1. bare Au(111), surface Au atom (bonded to 9 Au, and to Cl of the adsorbate; level with the adsorbate-free surface's top heavy atom; one of 3 alike) beside the adsorbed product of the step SiH2Cl2 → SiH2Cl* + Cl*, coverage 0.86 per nm²: r²SCAN ΔSCF on r²SCAN+rVV10 geometries (remark: its lab check passed, but had no case like this; the real surface's full reconstruction is left out; the product may have lower forms) Au 4f7/2 BE (vs. E<sub>F</sub>, one-point calibration to experiment) 83.53 eV, Au 4f7/2 binding energy shift relative to the substrate peak -0.41 eV, initial-state part of BE(Au 4f7/2) − BE(substrate Au 4f7/2) -0.40 eV, relaxation contribution to the Au 4f7/2 chemical shift with respect to the substrate peak -0.01 eV